DFT results

diamond cubic Si [Fd-3m, cubic], O–Te complex (O_i–Te_Si), charge +1, spin 1/2, about Cs symmetry, nucleus: O with 2 Si at 1.60 to 1.63 Å, part of the defect, 4.02 Å from the atom with the most spin by PBEsol on HSE06 geometries (remark: probably depends on the cell's size) => ¹⁷O A_iso -0.04 MHz, uniaxial hyperfine constant b of the oxygen-17 nucleus (A∥ = a + 2b) -0.61 MHz, ¹⁷O NQCC -4.88 MHz, site spin magnetisation (Voronoi-cell integration) 0.005 electrons
anatase (TiO2), missing Ti atom, net magnetization 1 μB (q = -3), 0 μB (q = -4) by HISS (remark: one charge is never the lowest (negative U)) => mass-weighted lattice relaxation ΔQ between the -3 and -4 charge states 2.48 amu^½ Å, maximum displacement of any atom between the q = -3 and q = -4 geometries 0.21 angstrom
Si substituting for C near the SiO2/4H-SiC interfaces on the (0001) and (000-1) faces, model 3, 4H-SiC(000-1) C face against SiO2, interface 2, 3.0 Å into the 4H-SiC, 4 Si nearest neighbours by DFT-r2SCAN (remark: one site in one model; the same calculation in HSE06 missed its lab check) => disproportionation energy U_eff for 2 D^q → D^(q+1) + D^(q−1), q = 0 2.53 eV
In-Ga-Zn oxide (amorphous, 2:1:2 metal atomic ratio), O atom (neighbours Ga at 1.89 Å (which has 5 O), Zn at 2.07 Å (3 O), Zn at 2.07 Å (4 O), Zn at 2.12 Å (5 O), Zn at 2.32 Å (4 O); 3.16 Å from the defect) at an O vacancy (charge 0; the missing O was bonded to 1 Ga and 3 Zn; nearest metals Zn at 1.2 Å, Ga at 1.9 Å, Zn at 2.3 Å, Zn at 2.6 Å and Zn at 3.6 Å) by r²SCAN ΔSCF (remark: not checked against measurements; a learned potential made the glass) => XPS chemical shift ΔE_b of the O 1s level relative to its mean in the defect-free film 0.03 eV
ZnSe [F-43m], in shear on (111) along [1-10], other stresses relaxed by DFT-r2SCAN => strain normal to the shear plane at 42% shear strain -1.8 %, strain normal to the shear plane at 45.5% shear strain -2.1 %
In-Ga-Zn oxide (amorphous, 1:1:2 metal atomic ratio), O atom (bonded to 1 In and 2 Ga; 3.73 Å from the defect) at interstitial H (charge +1; as a hydroxyl; nearest metals Ga at 2.5 Å, In at 2.7 Å, Zn at 2.7 Å, Zn at 2.7 Å and Zn at 2.9 Å) by HSE06 on r²SCAN geometries (remark: such values missed their lab check; a learned potential made the glass) => nuclear quadrupole coupling constant C_Q of ¹⁷O 4.97 MHz
a-InZnO (In:Zn = 1:1), Zn atom (bonded to 4 O; 3.26 Å from the defect) at an O vacancy with one H 4.2 Å away (charge +1; as H on metal; the missing O was bonded to 3 In and 1 Zn; the metals nearest to the vacant site are In at 2.0 Å, In at 2.3 Å, In at 2.5 Å, Zn at 2.6 Å and Zn at 2.6 Å) by DFT-r2SCAN (remark: such values missed their lab check; a learned potential made the glass) => ⁶⁷Zn NQCC (C_Q) -19.7 MHz, asymmetry parameter of the nuclear quadrupole interaction 0.52
reaction Cu(cod)* → Cu* + cod* on Al/Cu-terminated η2-CuAl(001) (axes b < c < a), cod: 1,5-cyclooctadiene by harmonic transition-state theory on RPBE//rev-vdW-DF2 => log10 of the forward rate constant in s⁻¹ at 200 °C 7.2, log10 of the forward rate constant in s⁻¹ at 300 °C 8.2, log10 of the forward rate constant in s⁻¹ at 400 °C 8.9, log10 of the backward rate constant in site⁻¹ s⁻¹ at 300 °C and unit coverages 6.8
aqueous oxidation of the Si-Si bond of SiF-Si across the dimer of a nine-atom cage cut from Si(100) and capped with H (a cluster model of silicon) by HO2⁻, 3 more waters included explicitly, 1 mol dm⁻³ etchant, oxidation proceeds stepwise by r²SCAN-D4/SMD//B3LYP-D4 (remark: this method missed its lab check) => free energy of the adduct intermediate relative to the isolated reactants at 25 °C -27.4 kJ/mol, G(TS2) − G(separated reactants) for Si–O bond making, Si–Si and O–O bond breaking and H transfer at 25 °C -28.2 kJ/mol
HfO2/SiO2/strained-Si0.5Ge0.5(001) stack (Si in-plane lattice parameter), O atom (bonded to 2 Si at 1.65 to 1.66 Å with an angle of 142°; 2.1 Å from the defect's centre; 0.1 Å into the Si0.5Ge0.5 from the Si0.5Ge0.5/SiO2 interface at the channel's upper face) at a Si dangling bond (backed by one Ge, one O and one Si) with added F (charge 0; 0.2 Å into the Si0.5Ge0.5 from the Si0.5Ge0.5/SiO2 interface at the channel's upper face) in a stack by PBEsol ΔSCF on HSE06 geometries (remark: atoms' shifts narrowly missed their lab check; one small model of the interface; the alloy is an ordered stand-in) => O 1s BE shift vs. the same atom without the defect 0.15 eV, O 1s ΔBE, initial-state part (with defect minus without, same atom) 0.15 eV, contribution of final-state screening to the oxygen 1s XPS shift compared with the same atom without the defect 0.00 eV
(NH2 + H)/AlN(10-10) at full coverage (one NH2 atop each surface Al, one H atop each surface N), band of the Al-N stretch of NH2 bonded to Al (mixed with the motion of the slab's own bonds; rock of NH2 bonded to Al; 4 modes per cell) at the reacting site before the step N-H* + Hf(NMe2)4 → N-Hf(NMe2)3* + HNMe2, 0.9 nm² surface cell by rev-vdW-DF2 => bond length averaged over the stretching bonds 1.844 angstrom
CoCp2 adsorbed on W(110), with half a layer of O in threefold hollows (2×1), coverage 0.88 per nm², intact by r²SCAN+rVV10 => shortest nonbonded C···W distance between adsorbate C and surface W 3.27 angstrom, maximum change in Co–C bond length upon adsorption -0.081 angstrom, largest adsorption-induced change in C-C bond length 0.022 angstrom